DFT results

* anatase TiO2 in I41/amd, N on O's site next to Y on Ti's site, in its lowest form at each charge: HSE06 (remark: the pair may not be bound; not checked against measurements) relaxation volume at charge -2, Fermi level at the top of the valence band 18.8 Å^3, relaxation volume in charge state -2 with the Fermi level at the conduction band minimum 19.2 Å^3, slope of defect formation energy vs. (001) biaxial tensile strain, charge state -2, Fermi level at VBM -272 meV/%, strain derivative of the defect formation energy for uniaxial stress along [100] (tensile strain positive), charge state -2, E_F at the VBM, minimum over defect orientations -125 meV/%, strain coefficient of the formation energy (tension positive) for uniaxial loading along [100] with free lateral relaxation, most positive over orientations, charge -2, Fermi level at E_V -90 meV/%
* rhombohedral LaAlO3, Zn-on-Al substitution, ground-state configuration in each charge state: r2SCAN (remark: rough, as the host's stress is far from linear; not checked against measurements) relaxation volume at charge -1, Fermi level at the top of the valence band 9.3 Å^3, relaxation volume in charge state -1 with the Fermi level at the conduction band minimum 10.2 Å^3, slope of defect formation energy vs. (001) biaxial tensile strain, charge state -1, Fermi level at VBM -196 meV/%, ∂E_form/∂ε for [100] uniaxial loading with free lateral relaxation, tensile strain positive, charge -1, Fermi energy at the VBM -44 meV/%
* sinoite (Si2N2O), interstitial B atom, in the energetically most favorable arrangement on its migration route: PBEsol (remark: a rival form or path lies close; not checked against measurements) relaxation volume at charge +3, Fermi level at the top of the valence band -8.7 Å^3, relaxation volume in charge state +3 with the Fermi level at the conduction band minimum 22.5 Å^3
* wurtzite ZnO, Cu-In pair (Cu_Zn–In_Zn), ground-state configuration in each charge state: HSE06 (remark: not checked against measurements) relaxation volume at charge +1, Fermi level at the top of the valence band 8.1 Å^3, relaxation volume in charge state +1 with the Fermi level at the conduction band minimum 10.7 Å^3, slope of defect formation energy vs. (001) biaxial tensile strain, charge state +1, Fermi level at VBM -125 meV/%, strain derivative of the defect formation energy for uniaxial stress along [100] (tensile strain positive), charge state +1, E_F at the VBM, minimum over defect orientations -51 meV/%, strain coefficient of the formation energy (tension positive) for uniaxial loading along [100] with free lateral relaxation, most positive over orientations, charge +1, Fermi level at E_V -26 meV/%
* wurtzite AlN in P63mc, B on Al's site next to Sc on Al's site, in its lowest form at each charge: HSE06 (remark: not checked against measurements) relaxation volume at charge +1, Fermi level at the top of the valence band 2.6 Å^3, relaxation volume in charge state +1 with the Fermi level at the conduction band minimum 9.6 Å^3, slope of defect formation energy vs. (001) biaxial tensile strain, charge state +1, Fermi level at VBM -11 meV/%, strain derivative of the defect formation energy for uniaxial stress along [100] (tensile strain positive), charge state +1, E_F at the VBM, minimum over defect orientations -39 meV/%, strain coefficient of the formation energy (tension positive) for uniaxial loading along [100] with free lateral relaxation, most positive over orientations, charge +1, Fermi level at E_V 67 meV/%
* zinc-blende GaAs in F-43m, vanadium-on-Ga substitution, ground-state configuration in each charge state: HSE06 defect relaxation volume for q = 0 2.1 Å^3, slope of the defect formation energy versus biaxial strain in the (001) plane (tensile positive) for charge state 0 -11 meV/%, ∂E_form/∂ε for [110] uniaxial loading with free lateral relaxation, tensile strain positive, charge 0 -5 meV/%
* zinc-blende GaP, Tc-on-Ga substitution, ground-state configuration in each charge state: r2SCAN (remark: not checked against measurements) defect relaxation volume for q = 0 -2.3 Å^3, slope of the defect formation energy versus biaxial strain in the (001) plane (tensile positive) for charge state 0 15 meV/%, ∂E_form/∂ε for [110] uniaxial loading with free lateral relaxation, tensile strain positive, charge 0 7 meV/%
* zinc-blende InP in F-43m, Re-on-In substitution, ground-state configuration in each charge state: DD-r2SCAN relaxation volume at charge +2, Fermi level at the top of the valence band -6.6 Å^3, relaxation volume in charge state +2 with the Fermi level at the conduction band minimum 21.5 Å^3, slope of defect formation energy vs. (001) biaxial tensile strain, charge state +2, Fermi level at VBM 27 meV/%, ∂E_form/∂ε for [110] uniaxial loading with free lateral relaxation, tensile strain positive, charge +2, Fermi energy at the VBM 13 meV/%
* hexagonal La2O3, Zr-O pair (Zr_La–O_i), ground-state configuration in each charge state: r2SCAN (remark: not checked against measurements) relaxation volume at charge +2, Fermi level at the top of the valence band 6.1 Å^3, relaxation volume in charge state +2 with the Fermi level at the conduction band minimum 6.7 Å^3
* 4H-SiC in P6_3mc, Ti-O pair (Ti_Si–O_i), ground-state configuration in each charge state: r2SCAN (remark: not checked against measurements) relaxation volume at charge -2, Fermi level at the top of the valence band 15.0 Å^3, relaxation volume in charge state -2 with the Fermi level at the conduction band minimum 14.3 Å^3, slope of defect formation energy vs. (001) biaxial tensile strain, charge state -2, Fermi level at VBM -333 meV/%, strain derivative of the defect formation energy for uniaxial stress along [100] (tensile strain positive), charge state -2, E_F at the VBM, minimum over defect orientations -138 meV/%, strain coefficient of the formation energy (tension positive) for uniaxial loading along [100] with free lateral relaxation, most positive over orientations, charge -2, Fermi level at E_V -125 meV/%
* ferroelectric orthorhombic HfO2, Sc-H pair (Sc_Hf–H_i), ground-state configuration in each charge state: HSE06 (remark: not checked against measurements) defect relaxation volume for q = 0 1.6 Å^3, slope of the defect formation energy versus biaxial strain in the (001) plane (tensile positive) for charge state 0 -16 meV/%, ∂E_form/∂ε for [100] uniaxial loading with free lateral relaxation, tensile strain positive, charge 0 -5 meV/%
* quartz (SiO2) in P3_221, vacancy-H pair (Va_Si–H_i), ground-state configuration in each charge state: r2SCAN (remark: depends on the cell's size; not checked against measurements) relaxation volume at charge -1, Fermi level at the top of the valence band -31.4 Å^3, relaxation volume in charge state -1 with the Fermi level at the conduction band minimum -46.3 Å^3, slope of defect formation energy vs. (001) biaxial tensile strain, charge state -1, Fermi level at VBM 50 meV/%, strain derivative of the defect formation energy for uniaxial stress along [100] (tensile strain positive), charge state -1, E_F at the VBM, minimum over defect orientations -54 meV/%, strain coefficient of the formation energy (tension positive) for uniaxial loading along [100] with free lateral relaxation, most positive over orientations, charge -1, Fermi level at E_V 62 meV/%
* hexagonal GaN, Li-Zn pair (Li_Ga–Zn_Ga), ground-state configuration in each charge state: DD-r2SCAN (remark: not checked against measurements) relaxation volume at charge -1, Fermi level at the top of the valence band 4.9 Å^3, relaxation volume in charge state -1 with the Fermi level at the conduction band minimum -1.1 Å^3, slope of defect formation energy vs. (001) biaxial tensile strain, charge state -1, Fermi level at VBM -96 meV/%, strain derivative of the defect formation energy for uniaxial stress along [100] (tensile strain positive), charge state -1, E_F at the VBM, minimum over defect orientations -52 meV/%, strain coefficient of the formation energy (tension positive) for uniaxial loading along [100] with free lateral relaxation, most positive over orientations, charge -1, Fermi level at E_V -22 meV/%
* β-Ga2O3 in C2/m, Ca on Ga's site next to Ti on Ga's site, in its lowest form at each charge: DD-r2SCAN (remark: not checked against measurements) relaxation volume at charge +1, Fermi level at the top of the valence band 14.4 Å^3, relaxation volume in charge state +1 with the Fermi level at the conduction band minimum 21.6 Å^3
* zircon (ZrSiO4), La-N pair (La_Zr–N_O), ground-state configuration in each charge state: DD-r2SCAN (remark: the pair may not be bound; not checked against measurements) relaxation volume at charge -2, Fermi level at the top of the valence band 21.3 Å^3, relaxation volume in charge state -2 with the Fermi level at the conduction band minimum 12.7 Å^3, slope of defect formation energy vs. (001) biaxial tensile strain, charge state -2, Fermi level at VBM -377 meV/%, strain derivative of the defect formation energy for uniaxial stress along [100] (tensile strain positive), charge state -2, E_F at the VBM, minimum over defect orientations -182 meV/%, strain coefficient of the formation energy (tension positive) for uniaxial loading along [100] with free lateral relaxation, most positive over orientations, charge -2, Fermi level at E_V -177 meV/%
* Ti2N in P42/mnm, Br trapped at a vacancy of Ti, Br next to 4 N and 5 Ti: r2SCAN (remark: rough, from a coarse k-mesh) defect relaxation volume 9.1 Å^3
* ordered Hf0.5Zr0.5O2 in Pc, C-La pair (C_O–La_Hf), ordered alloy, lowest-energy configuration for each charge state: HSE06 (remark: the pair may not be bound; not checked against measurements) relaxation volume at charge -3, Fermi level at the top of the valence band 24.6 Å^3, relaxation volume in charge state -3 with the Fermi level at the conduction band minimum 19.4 Å^3, slope of defect formation energy vs. (001) biaxial tensile strain, charge state -3, Fermi level at VBM -416 meV/%, ∂E_form/∂ε for [100] uniaxial loading with free lateral relaxation, tensile strain positive, charge -3, Fermi energy at the VBM -50 meV/%
* alpha-quartz GeO2, interstitial S atom, in the energetically most favorable arrangement on its migration route: r2SCAN (remark: a rival form or path lies close; not checked against measurements) relaxation volume at charge +2, Fermi level at the top of the valence band 18.9 Å^3, relaxation volume in charge state +2 with the Fermi level at the conduction band minimum 32.3 Å^3
* orthorhombic Al2Ti in Cmmm, C-vacancy pair (C_i–Va_Al), vacancy on the 2d Al site, in a hole beside the vacant site, with the a axis shorter than b: r2SCAN (remark: probably only metastable against splitting into two defects) point-defect relaxation volume from a 216-site supercell calculation 3.9 Å^3, minimum interatomic distance between the defect atom and Al 1.95 Å, C defect to vacant-site-center distance 2.02 Å, Bader charge on the C point-defect atom -2.87 e
* zinc-blende AlAs in F-43m, vacancy-H pair (Va_Al–H_i), ground-state configuration in each charge state: DD-r2SCAN (remark: not checked against measurements) relaxation volume at charge -1, Fermi level at the top of the valence band -2.6 Å^3, relaxation volume in charge state -1 with the Fermi level at the conduction band minimum 0.4 Å^3, (dE_f/dε_∥)_min over orientations, (001) biaxial strain, tension positive, q = -1, E_F = E_VBM -9 meV/%, max. slope of formation energy vs. (001) biaxial tensile strain across orientational variants of the defect, q = -1, E_F = VBM 24 meV/%, strain derivative of the defect formation energy for uniaxial stress along [110] (tensile strain positive), charge state -1, E_F at the VBM, minimum over defect orientations -22 meV/%, strain coefficient of the formation energy (tension positive) for uniaxial loading along [110] with free lateral relaxation, most positive over orientations, charge -1, Fermi level at E_V 25 meV/%
* cubic Ni3Si in Pm-3m, phosphorus trapped by the nickel vacancy, 11 Ni and 1 Si neighbouring P, after migration of one Si from its own sublattice to that of Ni: r2SCAN (remark: rough, from a coarse k-mesh) defect relaxation volume 1.8 Å^3
* Ge-I, N–vacancy pair (N_Ge–Va_Ge), ground-state configuration in each charge state: DD-r2SCAN defect relaxation volume for q = 0 -32.9 Å^3, lowest (most negative or least positive) strain derivative of the formation energy among defect orientations, (001) biaxial tension, q = 0 169 meV/%, largest (most positive or least negative) strain derivative of the formation energy among defect orientations, (001) biaxial tension, q = 0 255 meV/%, dE_f/dε for uniaxial stress ∥ [110] (ε > 0 in tension, q = 0, min. over orientations) 8 meV/%, strain derivative of the defect formation energy for uniaxial stress along [110] (tensile strain positive), charge state 0, maximum over defect orientations 242 meV/%
* diamond (C), Mg-O pair (Mg_C–O_C), ground-state configuration in each charge state: r2SCAN (remark: the spin is unsure) defect relaxation volume for q = 0 12.2 Å^3, lowest (most negative or least positive) strain derivative of the formation energy among defect orientations, (001) biaxial tension, q = 0 -678 meV/%, largest (most positive or least negative) strain derivative of the formation energy among defect orientations, (001) biaxial tension, q = 0 -487 meV/%, dE_f/dε for uniaxial stress ∥ [110] (ε > 0 in tension, q = 0, min. over orientations) -360 meV/%, strain derivative of the defect formation energy for uniaxial stress along [110] (tensile strain positive), charge state 0, maximum over defect orientations -199 meV/%
* cubic BAs, interstitial Ca atom, in the energetically most favorable arrangement on its migration route: r2SCAN (remark: not checked against measurements) relaxation volume at charge +2, Fermi level at the top of the valence band 29.7 Å^3, relaxation volume in charge state +2 with the Fermi level at the conduction band minimum 27.4 Å^3